First-principles data

Q: What does HSE06 hybrid DFT give for substitutional Cu on the Ge site in zinc-blende GeSi?
A: The distance from the Cu atom to its nearest neighbour, Si (charge -1) is 2.24 Å, the displacement of the Cu atom from the lattice site (charge -1) is 0.05 Å, the distance from the Cu atom to its nearest neighbour, Si (charge -2) is 2.23 Å and the displacement of the Cu atom from the lattice site (charge -2) is 0.02 Å.

Q: What does DD-RSH-CAM give for Cu on Ge's site in GeSi3 [P-4m2] (an ordered alloy)?
A: The distance from the Cu atom to its nearest neighbour, Si (charge 0) is 2.32 Å, the displacement of the Cu atom from the lattice site (charge 0) is 0.01 Å, the distance from the Cu atom to its nearest neighbour, Si (charge -1) is 2.28 Å, the displacement of the Cu atom from the lattice site (charge -1) is 0.07 Å, the distance from the Cu atom to its nearest neighbour, Si (charge -2) is 2.27 Å and the displacement of the Cu atom from the lattice site (charge -2) is 0.04 Å.